Computed values

Task: estimate the hybrid DFT (HSE06) result for MnFeGe (Pmmn) (+0.8% biaxial strain in the (001) plane).
Answer: net moment 1.97 μB per atom

Task: estimate the SevenNet-0 (machine-learned potential) result for W2Mn3Co (R-3m).
Answer: volume 12.5 Å³ per atom